Computed values

formula; system; theory; remark; shortest bond from adsorbate Si to surface Rh [Å]; shortest bond from adsorbate H to surface Rh [Å]; longest Si-H bond length within the adsorbate [Å]
SiH4* on Cl-precovered Rh(111), 6.0 Cl nm⁻²; surface cell area 1.01 nm²; rev-vdW-DF2; "a pose with a barely broken bond is lower; an adsorbed state may be short-lived; it may split as it lands"; 2.35; 1.61; 1.88